Computed values

| Crystal | Space group | Method | Result |
|---|---|---|---|
| CsAgTeS3 | P21/c | r²SCAN+rVV10 | single-crystal elastic constant C11 30.3 GPa; single-crystal elastic constant C12 14.8 GPa; single-crystal elastic constant C13 14.4 GPa; single-crystal elastic constant C22 41.4 GPa; single-crystal elastic constant C23 9.8 GPa; single-crystal elastic constant C33 33.6 GPa |
| AlVO3 | P-1 | r²SCAN+U | single-crystal elastic constant C11 406 GPa; single-crystal elastic constant C12 164 GPa; single-crystal elastic constant C13 154 GPa; single-crystal elastic constant C22 398 GPa; single-crystal elastic constant C23 150 GPa; single-crystal elastic constant C33 414 GPa |
| Ta2MoTe6 | C2/m | r²SCAN+rVV10 | single-crystal elastic constant C11 51.1 GPa; single-crystal elastic constant C12 14.1 GPa; single-crystal elastic constant C13 36.5 GPa; single-crystal elastic constant C22 118 GPa; single-crystal elastic constant C23 19.8 GPa; single-crystal elastic constant C33 71.7 GPa |
| KSbO3-type potassium bismuthate | - | r2SCAN | single-crystal elastic constant C11 128 GPa; single-crystal elastic constant C12 33.0 GPa; single-crystal elastic constant C44 24.3 GPa |
| V4(P4O13)(PO4)(P2O7) | P-1 | r²SCAN+U | single-crystal elastic constant C24 -1.1 GPa; single-crystal elastic constant C25 -0.5 GPa; single-crystal elastic constant C26 -5.8 GPa; single-crystal elastic constant C34 18.5 GPa; single-crystal elastic constant C35 6.8 GPa; single-crystal elastic constant C36 7.9 GPa |
| TlLu(CO3)2 | C2/c | r2SCAN | single-crystal elastic constant C44 9.2 GPa; single-crystal elastic constant C55 12.5 GPa; single-crystal elastic constant C66 78.8 GPa; single-crystal elastic constant C15 11.4 GPa; single-crystal elastic constant C25 -2.1 GPa; single-crystal elastic constant C35 6.9 GPa |
| orthorhombic YbPdSn | - | r2SCAN | single-crystal elastic constant C44 34.9 GPa; single-crystal elastic constant C55 19.6 GPa; single-crystal elastic constant C66 27.8 GPa |
| Y2Se | Cmcm | r²SCAN+rVV10 | single-crystal elastic constant C44 31.8 GPa; single-crystal elastic constant C55 31.3 GPa; single-crystal elastic constant C66 47.5 GPa |
| La2Rh3Al | R-3m | r2SCAN | single-crystal elastic constant C11 186 GPa; single-crystal elastic constant C12 53.9 GPa; single-crystal elastic constant C13 89.6 GPa; single-crystal elastic constant C33 230 GPa; single-crystal elastic constant C44 23.0 GPa; single-crystal elastic constant C14 5.6 GPa |
| LaFeRu | Imma | r2SCAN | single-crystal elastic constant C44 24.4 GPa; single-crystal elastic constant C55 36.2 GPa; single-crystal elastic constant C66 18.7 GPa |
| C13H13CuN3O3 | P21 | r²SCAN+rVV10 | single-crystal elastic constant C44 6.1 GPa; single-crystal elastic constant C55 5.7 GPa; single-crystal elastic constant C66 5.6 GPa; single-crystal elastic constant C15 -3.0 GPa; single-crystal elastic constant C25 1.1 GPa; single-crystal elastic constant C35 -7.5 GPa |
| Pt12Zn3Ge | P4/mmm | r2SCAN | single-crystal elastic constant C11 303 GPa; single-crystal elastic constant C12 205 GPa; single-crystal elastic constant C13 199 GPa; single-crystal elastic constant C33 300 GPa; single-crystal elastic constant C44 88.4 GPa; single-crystal elastic constant C66 102 GPa |